Crystal  System  Functional  Remark  Desorption energy of the etch product [eV]
(001) surface of CuCl2  reaction Cu(py)* + 2 Cl* → Cu vacancy + CuCl2(py)(g) (py = pyridine) at a top Cu atom (originally bonded to 4 Cl), 1.67 nm² cell  HSE06-D3(BJ)//r2SCAN+rVV10  not checked against measurements; a lower magnetic state may exist; a state may be metastable; its electronic state is in doubt  2.42
ScF3(100) at its fivefold site  reaction ScI* + 2 F* → Sc vacancy + ScF2I(g) at a top Sc atom (originally bonded to 5 F), 1.62 nm² cell  ωB97M-V//r2SCAN+rVV10  not checked against measurements; the vacancy's form may be peculiar to r2SCAN+rVV10  5.68
amorphous form of GaF3  reaction Ga(acac)2* + F* → Ga vacancy + GaF(acac)2(g) at a top Ga atom (originally bonded to 5 F), 1.39 nm² cell  RPBE//r2SCAN+rVV10  not checked against measurements; a state may be metastable; one site of one small amorphous model  0.38
amorphous form of AlF3  reaction Al(acac)* + 2 F* → Al vacancy + AlF2(acac)(g) at a top Al atom (originally bonded to 5 F), 1.39 nm² cell  rev-vdW-DF2//r2SCAN+rVV10  not checked against measurements; one site of one small amorphous model  3.03
(110) surface of ZnF2  reaction Zn(py)2* + 2 F* → Zn vacancy + ZnF2(py)2(g) (py = pyridine) at a top Zn atom (originally bonded to 5 F), 1.65 nm² cell  r2SCAN+rVV10  not checked against measurements; a state may be metastable  4.18
fluorinated α-Al2O3(0001), θ(F) = 10.2 nm⁻²  reaction Al(hfac)2* + F* → Al vacancy + AlF(hfac)2(g) at a top Al atom (originally bonded to 3 F and 3 O), in a rebuilt form of the surface, 1.37 nm² cell  HSE06-D3(BJ)//r2SCAN+rVV10  not checked against measurements; a state may be metastable; the starting site has a lower form; the surface has many rebuilt forms, and lower ones may exist  4.53
amorphous form of HfOF2  reaction HfBr2* + 2 F* → Hf vacancy + HfF2Br2(g) at a top Hf atom (originally bonded to 6 F), 1.39 nm² cell  rev-vdW-DF2//r2SCAN+rVV10  not checked against measurements; one site of one small amorphous model  2.17
fluorinated monoclinic HfO2(-111), with 18.3 F per nm²  reaction Hf(TMEDA)* + 4 F* → Hf vacancy + HfF4(TMEDA)(g) (TMEDA = tetramethylethylenediamine) at a top Hf atom (originally bonded to already come out onto the surface, 6.3 Å from its site, and has 6 F), in a rebuilt form of the surface, 1.31 nm² cell  r2SCAN+rVV10  not checked against measurements; the surface has many rebuilt forms, and lower ones may exist; the surface is metastable, as it has a lower form  3.62
(111) surface of CaF2  reaction Ca(acac)2* → Ca vacancy + Ca(acac)2(g) at a top Ca atom (originally bonded to 7 F), 1.52 nm² cell  HSE06-D3(BJ)//r2SCAN+rVV10  not checked against measurements; crowded by its periodic images  4.58
bare bixbyite In2O3(111)  reaction In(tfac)3* + 3 H* (on O) → In vacancy holding 3 H + In(tfac)3(g) (tfac = trifluoroacetylacetonate) at a top In atom (originally bonded to 5 O), 1.78 nm² cell  HSE06-D3(BJ)//r2SCAN+rVV10  not checked against measurements; a state may be metastable; crowded by its periodic images  3.68
HfF4(100)  reaction HfH3* + F* → Hf vacancy + HfH3F(g) at a top Hf atom (originally bonded to 6 F), 1.52 nm² cell  ωB97M-V//r2SCAN+rVV10  not checked against measurements  3.75
HfF4(100) with one added HfF4 unit  reaction Hf(PMe3)* + 4 F* → HfF4(PMe3)(g) at the added Hf atom (originally bonded to 6 F), 1.52 nm² cell  ωB97M-V//r2SCAN+rVV10  not checked against measurements  2.72
amorphous form of AlOF  reaction Al(hfac)2* + F* → Al vacancy + AlF(hfac)2(g) at a top Al atom (originally bonded to 4 F and 2 O), in a rebuilt form of the surface, 1.39 nm² cell  RPBE//r2SCAN+rVV10  not checked against measurements; a state may be metastable; one site of one small amorphous model  0.09
InF3(01-12)  reaction In(HCOO)* + 2 F* → In vacancy + InF2(HCOO)(g) at a top In atom (originally bonded to 6 F), 1.17 nm² cell  HSE06-D3(BJ)//r2SCAN+rVV10  not checked against measurements  4.93
LaCl3(10-10)  reaction LaH3* → La vacancy + LaH3(g) at a top La atom (originally bonded to 8 Cl), 1.96 nm² cell  r2SCAN+rVV10  not checked against measurements  5.54
NiCl2(10-14) with an extra NiCl2 formula unit  reaction Ni(NH3)2* + 2 Cl* → NiCl2(NH3)2(g) at the added Ni atom (originally bonded to 4 Cl), 1.44 nm² cell  ωB97M-V//r2SCAN+rVV10  not checked against measurements; another spin state is close in energy  2.22